r²SCAN on HSE06 geometries predicts that N on Si's site next to a vacancy of Si in diamond cubic Si in Fd-3m (charge 0, spin 1/2, about Cs symmetry, nucleus: Si with 3 Si at 2.36 to 2.48 Å, 3.65 Å from the atom with the most spin, mean of 2 alike) has a spin density integrated over the atom's Voronoi cell of 0.029 electrons.